{"compound": "Sc3Rh5B2", "space_group": "P4/mbm, No. 127", "system": "(100) slab", "method": "DFT (r2SCAN)", "surface energy [J m-2]": 2.27}
{"compound": "Ta6NiOs", "space_group": "Pm-3, No. 200", "system": "(100) slab, no spin", "method": "DFT (r2SCAN)", "surface energy [J m-2]": 2.95}
{"compound": "MnFe2Co", "space_group": "I4/mmm, No. 139", "system": "(111) slab", "method": "DFT (r2SCAN)", "surface energy [J m-2]": 2.50}
{"compound": "CoCu2In3", "space_group": "Cmmm", "system": "(001) surface", "method": "DFT (r2SCAN)", "surface energy [J m-2]": 0.99}